DFT results

1. AlB₅N₆ [#189], (0001) plane strained biaxially by +1.5%: GFN1-xTB (tight binding) volume 10.6 Å³/atom
2. HfN₆Ti₅ [#2], (100) plane strained biaxially by -1.2%: PBE (remark: doubtful: it relaxed to a cell whose proportions differ from the given one's by over 8%) volume 9.8 Å³/atom